We ran PBEsol at r2SCAN's lattice on a beryllium-on-aluminum substitution (Be_Al) in wurtzite AlN (charge 0, C3v symmetry, atom: the defect's Be, with 3 N as neighbours) and found that its single-atom (Einstein) wavenumber (stiffest axis, with all other atoms held) is 624 cm-1.